Calculated properties

Task: estimate the DFT (r2SCAN) result for Bi substituting for Hf (site 2 of 2) in SnHf2SiO8 in Pmmm (1 in 6) (remark: doubtful).
Answer: total spin moment per cell 0.333 μB and highest spin moment of any atom 0.055 μB

Task: estimate the PET-OMat-S (machine-learned potential) result for Al2ZnNiZr2 in #12.
Answer: average volume per atom 17.0 Å³/atom

Task: estimate the DFT (PBE) result for a B substitutional on C (site 6 of 6) in GeSi5C6 in #156 (1 in 24).
Answer: substitutional energy 1.59 eV

Task: estimate the HSE06@PBE result for a (11-20)-oriented surface of CdMgSe2 in #156 (4.3 Å film).
Answer: calculated lowest direct band-gap energy E_dir 3.381 eV

Q: What does DFT-LDA give for Mo2AlKO8 in #164?
A: The calculated lowest direct band-gap energy E_dir is 3.960 eV.

Q: What does SevenNet-l3i5 (machine-learned potential) give for a (100)-oriented surface of Na2KAsO4 in #121 (8.6 Å film)?
A: The surface energy is 0.53 J m⁻².

Q: What does DFT (PBEsol) give for CrPtTe2 in P-3m1 (remark: without LO-TO splitting)?
A: The highest optical phonon frequency at Γ is 208 1/cm.

Task: estimate the DFT (r2SCAN) result for a neutral In-on-Al antisite defect in Al2GaInN4 in #111 (32-atom cell, from the pure elements).
Answer: E_form 3.22 eV